Computed values

crystal; symmetry; case; method; remark; result
CuMg2P2N5; Cmc2_1, #36; -; r2SCAN; -; calculated minimum direct energy gap 3.26 eV
TlIn2O3(OH)3; Pmn2_1, #31; element: H; HSE06+D3; -; "average binding energy of interstitial H 0.63 eV; ΔV/V_0 on H insertion 22.5 %; calculated energy gap E_g of the hydrogen-filled host 3.85 eV"
LiAl7O2N6; P2/m, #10; -; HSE06; -; calculated minimum direct energy gap 5.34 eV
Y2Ni4Ga3; Cmce, #64; (021)-oriented surface, nonmagnetic calculation; r2SCAN; -; work function Φ 3.4 eV
Bi2Hf4N3; P-3m1; -; r2SCAN; -; "Wulff area fraction of the main facet family 87 %; elongation of the Wulff shape 1"
TiMnIr2; Fm-3m, #225; elements: metals; r2SCAN; -; formation energy E_f of the most favorable swap defect between two different elements 0.59 eV
Ta6WN7; P-6, #174; -; r2SCAN; -; formation energy from the elements -1.2 eV per atom
Zn2NHF2; Cc; -; HSE06; -; calculated energy gap 3.7 eV
Ca2BeGeSiO7; P2_1, #4; (10-1)-oriented surface; r²SCAN+rVV10; about 0.7 eV more on a face of like energy; "ionization potential (semilocal DFT) 6.99 eV; depth of the conduction band minimum below the vacuum level in semilocal DFT 1.99 eV"
MgSe2; Pnnm; -; r2SCAN; -; "ρ_calc 4.34 g/cm3; energy relative to competing phases 40 meV/atom"
ThPtGe; F-43m, #216; -; r2SCAN; -; magnetic moment per atom 0.0 μB/atom
La23CmCu23AuBi32; P1, #1; -; r²SCAN+rVV10; with spin-orbit coupling; energy relative to competing phases 32 meV/atom
Ti3IrO; Pnma, #62; (100)-oriented surface; r2SCAN; -; surface energy 2.0 J m-2
Cu2MgGeTe4; I-4, #82; -; r2SCAN; -; average volume per atom 28 Å³ per atom
CrVO4-type thallium(III) phosphate; -; (011)-oriented surface; r²SCAN+rVV10; -; ionization energy 8.2 eV
TiWO5; Cc; -; r2SCAN; -; bulk modulus K 39 GPa
Th5Pd2Au; I4/mcm, #140; -; r2SCAN; -; formation energy from the elements -0.5 eV per atom
CaCdW2O8; I-4, #82; -; HSE06; -; "calculated minimum direct energy gap 4.75 eV; calculated electronic band gap E_g with SOC included 4.66 eV"
Cs2KNa4SbTe2; I4/mmm, #139; (001)-oriented surface; r²SCAN+rVV10; -; "ionization potential (semilocal DFT) 1.87 eV; depth of the conduction band minimum below the vacuum level in semilocal DFT 0.15 eV"
Pb15RhS32; P1, #1; -; HSE06; -; average volume per atom 24 Å³ per atom
TaIr4Si; P2_1/m, #11; (023)-oriented surface; r2SCAN; -; work function Φ 5.2 eV
Ca3MgSnTe5; R3m; -; r²SCAN+rVV10; -; bulk modulus K 44 GPa
Mg4CdS5; I4/m; (310) surface, against: water; HSE06, as a correction to r²SCAN+rVV10; -; "HSE06 depth of the valence band maximum below the vacuum level 5.78 eV; E_vac − E_C (HSE06) 2.69 eV"
Y3Ni8Ge8; C2/m, #12; -; r2SCAN; -; formation energy from the elements -0.6 eV per atom
Ge2(SO3)(SeO3)3; R-3, #148; -; r²SCAN+rVV10; -; bulk modulus K 70 GPa
HfWC2; R-3m; -; r2SCAN; -; bulk modulus K 316 GPa
indium monoxide; I4/mmm, #139; Cd substituting for In; r²SCAN, against HSE06's band edges; -; "min(E_T − E_V, E_C − E_T) for the deepest defect level 0.70 eV; dopant acceptor ionisation energy from the valence-band edge 0.70 eV"
Hg3Bi2Sb2; R-3m, #166; -; r²SCAN+D4; -; "E_exfol 32.0 meV/Å²; E_exf (no vdW term) 18.7 meV/Å²"
SiOS3; R-3, #148; -; r²SCAN+rVV10; -; calculated energy gap 2.5 eV
K2W6Se3S3; P-3, #147; -; HSE06; -; calculated minimum direct energy gap 0.30 eV
W9FeAl; P4/nmm, #129; -; r2SCAN; -; "ρ_calc 17.04 g/cm3; energy relative to competing phases 44 meV/atom; atomisation energy per atom 7.27 eV per atom; N(E_F) 0.33 per eV per atom"
In7AsP6; R3, #146; -; r²SCAN+rVV10; -; average volume per atom 26 Å³ per atom